| Crystal | Space group | Method | Electron band mass [m₀] |
|---|---|---|---|
| ordered Cd₀.₂Zn₀.₈S₀.₈Se₀.₂ | R3m | DFT-PBE | 0.15 |